{"formula": "SrCaMgP2", "sg": "Cmc21, #36", "case": "(010) surface plane, 8.2-Å-thick slab", "xc": "HSE06", "computed band gap [eV]": 1.47}
{"formula": "PbGeSe2", "sg": "Cm", "xc": "HISS+SOC", "computed band gap [eV]": 0.61}
{"formula": "Mg2Pd3Sn", "sg": "P-3m1, #164", "case": "(10-10) surface plane, 11.7-Å-thick slab", "xc": "r2SCAN+D3(BJ)", "computed band gap [eV]": 0.00}
{"formula": "Hf2PtSe3Te3", "sg": "Cm, #8", "case": "isolated sheet, 2-layer stack", "xc": "vdW-DF2", "remark": "doubtful: the cells may differ in a second way, such as a distortion that only some of them made, so their differences needn't come from the stated change", "computed band gap [eV]": 0.37}